We ran PBE0-D3(BJ)/SMD//B3LYP-D4 on HF2⁻ attack on a Si(GeH3)2(OH)-GeH3 cluster representing SiGe with Si–Ge bond rupture in aqueous medium (3 additional explicit water molecules, 1 M etchant, associative mechanism) (remark: this method missed its lab check; ωB97M-V's barriers for Ge and SiGe are far above those from measured etch rates) and found that its Gibbs energy barrier at 25 °C (largest rise from the reactants or any minimum reached first) is 67.3 kJ/mol and its log10 of the Eyring rate per bond in s⁻¹ (25 °C, 1 mol/L of etchant) is 1.0.
When S on Si's site in diamond cubic Si (space group Fd-3m) (net spin 0 μB at charge +2 and 1 μB at charge +1) is calculated with r2SCAN (remark: such barriers missed their lab check, and real ones can be far lower), the classical capture barrier from the configuration-coordinate curves (hole capture at charge +1) is 0.33 eV and the Marcus capture barrier (hole capture at charge +1) is 0.32 eV.
We ran scalar-relativistic LDA on a free pair of neutral argon and bismuth atoms (CM-frame energies, classical scattering off the repulsive wall of the lowest electronic state found) (remark: not checked against measurements) and found that its momentum-transfer cross section (at 100 eV) is 5.00 Å², its momentum-transfer cross section (at 300 eV) is 3.01 Å², its momentum-transfer cross section (at 1000 eV) is 1.58 Å² and its momentum-transfer cross section (at 3000 eV) is 0.807 Å².
We ran r2SCAN on the Σ75 (7-51)[11-2] symmetric tilt grain boundary in diamond-cubic C (remark: not checked against measurements) and found that its work of separation to the crystal's plain, relaxed faces is 8.44 J/m² and its work of cleaving the perfect crystal on the boundary's planes is 11.52 J/m².
When a 3C-SiC crystal (F-43m) with 3.0×10²¹ indium atoms per cubic centimeter incorporated on 6.25% of its silicon sites (neutral dopants in a periodic supercell, undoped r2SCAN lattice parameters, without SOC) is calculated with HSE06 on r2SCAN geometries (remark: not checked against measurements; its carriers are neither clearly free nor bound; the valence band edge is ill-defined), the shift on doping of the lowest level into which the valence band edge splits is -0.635 eV, the spectral weight of the lowest level into which the valence band edge splits is 26 %, the shift on doping of the second-lowest level into which the valence band edge splits is 0.366 eV and the spectral weight of the second-lowest level into which the valence band edge splits is 67 %.
We ran r2SCAN-D4//ωB97X-D3(BJ) on the gas-phase dissociative electron attachment e⁻ + InCl2(NEtMe) → InCl2 + NEtMe⁻ (remark: not checked against measurements) and found that its thermochemical threshold energy at 0 K is 1.59 eV.
When Si2Cl6 adsorbed on the clean, buckled-dimer Ge(100)-p(2×2) surface (coverage 0.78 per nm², reacted: split into Si2Cl5 (on Ge) and Cl (on Ge), 1 Si-Cl bond opened) is calculated with RPBE-D3//r2SCAN+rVV10 (remark: the same calculation in r2SCAN+rVV10 missed its lab check; other products may be lower), the reactive adsorption energy from the gas (negative if exothermic) is -1.64 eV.
We ran scalar-relativistic r2SCAN on an isolated pair of neutral Mn and Rh atoms (lowest electronic state found, relative to the separate atoms) (remark: not checked against measurements) and found that its interaction energy (1.2 Å apart) is 37.16 eV, its interaction energy (1.3 Å apart) is 21.43 eV, its interaction energy (1.4 Å apart) is 12.19 eV, its interaction energy (1.5 Å apart) is 6.295 eV, its interaction energy (1.6 Å apart) is 2.534 eV and its interaction energy (1.8 Å apart) is -0.910 eV.
When an O atom (neighbours Ga at 1.81 Å (which has 3 O), Zn at 1.94 Å (4 O), Zn at 1.96 Å (4 O); 3.23 Å from the defect) at an O vacancy (charge +1; the missing O was bonded to 1 In, 1 Ga and 2 Zn; nearest metals Ga at 1.9 Å, Zn at 1.9 Å, In at 2.1 Å, Zn at 2.4 Å and In at 3.3 Å) in non-crystalline In–Ga–Zn oxide with [In]:[Ga]:[Zn] = 1:1:2 is calculated with r2SCAN (remark: a learned potential made the glass; it may ionize in a larger cell; this form is never the stable one in HSE06), the net s spin on the atom (in its PAW sphere) is 0.003 electrons and the net p spin on the atom (in its PAW sphere) is 0.063 electrons.
When the gas-phase reaction SnH2Et2 → SnH2Et + Et is calculated with PBE0-D3(BJ), the Sn-C distance to the leaving ligand in the reactant is 2.156 Å, the total Wiberg-Mayer bond order to the leaving ligand is 0.89, the relaxed force constant of the bond that breaks is 205 N/m, the Bader charge on the leaving ligand in the reactant is -0.36 e and the electronic dissociation energy to unrelaxed fragments is 307 kJ/mol.
We ran rev-vdW-DF2 + harmonic transition-state theory on outward hopping of C atoms at the NiSi(111) surface with Ni/Si termination (axes b < a < c, 1.3 C atoms/nm², from its most stable site up to 2.15 Å deep to that on the surface) (remark: not checked against measurements; a host atom moved far off its site; the saddle leads to a state with a displaced host atom) and found that its log10 of the rate constant in s⁻¹ (200 °C) is 5.2, its log10 of the rate constant in s⁻¹ (300 °C) is 6.6 and its log10 of the rate constant in s⁻¹ (400 °C) is 7.5.
We ran transition-state theory on optB88-vdW//r2SCAN+rVV10 on WF6 adsorbed on a full inhibitor layer of aniline (bound by aniline + OH* → C6H6N* + H2O; 4.5 per nm²), less one molecule per cell, on amorphous Al2O3 with 7.2 OH per nm² (1.11 nm² cell, gas at 10 Pa) (remark: not checked against measurements; one patch of a glass that a learned potential made; the slab has a lower form; with estimated vibrations) and found that its log10 of the equilibrium fractional coverage by the intact molecule, ignoring reactions (400 °C) is -8.3.
When the reaction O-H* + HfCl4 → O-HfCl3* + HCl at a full inhibitor layer of trimethoxy(propyl)silane (bound by Si(nPr)(OMe)3 + H* → SiC5H13O2* + CH4O; 2.8 per nm²) on amorphous SiO2 with 4.1 OH per nm² (1.45 nm² cell) is calculated with rev-vdW-DF2//r2SCAN+rVV10 (remark: not checked against measurements; one patch of a glass that a learned potential made; the separated products may be too high; the slab has a lower form), the reaction energy (from the separated reactants to the separated products) is 0.81 eV.
We ran transition-state theory on rev-vdW-DF2//r2SCAN+rVV10 on the reaction [O]* + Mo(NMe2)4 → NMe2* + [O]Mo(NMe2)3 (Mo(NMe2)4 = tetrakis(dimethylamido)molybdenum) at a full inhibitor layer of acetic acid (bound by AcOH → C2H3O* + O* + ½ H2; 3.9 per nm²) on bare Mo(110) (1.54 nm² cell, gas at 10 Pa) (remark: not checked against measurements; from a constrained structure, not a true saddle; the adsorbed precursor is ionized, so this holds only at about one per cell; the true top may be higher; with estimated vibrations) and found that its log10 of the rate constant of the reaction from the adsorbed state in s⁻¹ (250 °C) is -7.3.
We ran LAK ΔSCF on r2SCAN geometries on the O atom (of those within 4 Å) whose 1s level changes most at an O vacancy (charge +2) in amorphous-phase In2O3 (remark: not checked against measurements; a learned potential made the glass; without the cell's charged background, about 0.2 eV higher per unit of positive charge; some sites aren't minima in HSE06; some sites include a lasting rearrangement of the glass) and found that its core-level O 1s binding-energy shift (relative to its element's mean in the defect-free film, mean over 16 sites) is 0.34 eV, its core-level O 1s binding-energy shift (relative to its element's mean in the defect-free film, lowest of 16 sites) is -0.51 eV, its core-level O 1s binding-energy shift (relative to its element's mean in the defect-free film, highest of 16 sites) is 1.08 eV, its core-level O 1s binding-energy shift (relative to its element's mean in the defect-free film, mean over the 9 sites where it's bonded to 3 In) is 0.11 eV and its core-level O 1s binding-energy shift (relative to its element's mean in the defect-free film, mean over the 7 sites where it's bonded to 4 In) is 0.64 eV.
We ran HSE06 on r2SCAN+rVV10 geometries on Mg-substituted polar orthorhombic Hf0.5Zr0.5O2 with Mg on 3.12% of cation sites and 1.56% of the O sites vacant to compensate it (biaxially strained (-2%) (111) film, single Zr16Hf15MgO63 SQS, coherent polarization reversal through the tetragonal structure) (remark: not checked against measurements; the tetragonal structure is distorted) and found that its switching barrier is 36.2 meV per formula unit.
When an O atom (bonded to 4 In; 3.74 Å from the defect) at interstitial H (charge +1; as a hydroxyl; nearest metals Zn at 2.4 Å, Zn at 2.4 Å, In at 2.6 Å, Zn at 2.8 Å and Zn at 2.9 Å) in non-crystalline In–Ga–Zn oxide with [In]:[Ga]:[Zn] = 3:1:1 is calculated with r2SCAN (remark: such values missed their lab check; a learned potential made the glass), the quadrupole coupling C_Q of ¹⁷O is 3.07 MHz and the field-gradient asymmetry η is 0.66.
When an interstitial chromium atom in 3C-SiC is calculated with r2SCAN (remark: a lower state may be missing), the unpaired electrons (charge +3) is 3, the unpaired electrons (charge +2) is 4, the unpaired electrons (charge +1) is 5, the local moment on the Cr atom (charge +3, in its PAW sphere) is 1.83 μB, the local moment on the Cr atom (charge +2, in its PAW sphere) is 2.28 μB and the local moment on the Cr atom (charge +1, in its PAW sphere) is 2.62 μB.
When the reaction Ru(CH3)(Cp)* → Ru(Cp)* + CH3* on Ru(0001) is calculated with optB88-vdW//rev-vdW-DF2 (remark: the same calculation in rev-vdW-DF2 missed its lab check; no saddle, as the path falls straight to the products), the energy of the proposed path's top above the adsorbed reactant is 0.33 eV.
When an O atom (neighbours Ga at 1.84 Å (which has 5 O), Zn at 1.91 Å (4 O), In at 2.13 Å (5 O); 2.62 Å from the defect) at interstitial H (charge -1; as H on metal; nearest metals Zn at 1.8 Å, In at 1.9 Å, Zn at 2.4 Å, In at 3.3 Å and Zn at 3.4 Å) in non-crystalline In–Ga–Zn oxide with [In]:[Ga]:[Zn] = 2:1:2 is calculated with HSE06 on r2SCAN geometries (remark: such values missed their lab check; a learned potential made the glass; usually not the lowest form at this charge), the quadrupole coupling C_Q of ¹⁷O is 4.25 MHz and the field-gradient asymmetry η is 0.78.
When a Zn atom (bonded to 4 O; 2.99 Å from the defect) at interstitial H (charge +1; as a hydroxyl; nearest metals In at 2.6 Å, In at 2.6 Å, Zn at 2.8 Å, In at 2.8 Å and Zn at 3.0 Å) in low-density non-crystalline InGaZnO4 (mass density 4.75 g/cm³) is calculated with r2SCAN (remark: not checked against measurements; a learned potential made the glass; without the cell's charged background, about 0.2 eV higher per unit of positive charge; with the core hole its sign may differ), the initial-state Zn 1s binding-energy shift (relative to its element's mean in the defect-free film) is 0.16 eV and the initial-state Zn 1s binding-energy shift (relative to the same atom without the defect) is 0.13 eV.
When the process H2O + SiH(OH)2(GeH3) → Si(OH)3(GeH3) + H2 in the aqueous phase (undissociated solutes at 1 mol L⁻¹ in pure water, no explicit solvent molecules) is calculated with LC-ωPBE-D3(BJ)/SMD//B3LYP-D4 (remark: checked against only a few measurements), the Gibbs energy of reaction at 25 °C is -85.9 kJ/mol.
When an unsupported 8-cation-layer (111) slab cleaved from ferroelectric o-Hf0.5Zr0.5O2 (Pca21) (polar c axis, layer-by-layer Hf/Zr ordering, no adsorbates) is calculated with PBEsol on r2SCAN+rVV10 geometries (remark: not checked against measurements), the energy of the crystal that it was cut from relative to the bulk monoclinic (P21/c) phase is 55.2 meV per cation and the vacuum level at the polarization's positive face minus that at its negative face is -2.83 eV.
When a bismuth substitutional on magnesium in MgO is calculated with r2SCAN, the Bader charge of the Bi atom (defect charge +3) is 2.59 e, the Bader charge of the Bi atom (defect charge +2) is 2.13 e, the Bader charge of the Bi atom (defect charge +1) is 1.82 e and the Bader charge of the Bi atom (defect charge 0) is 1.21 e.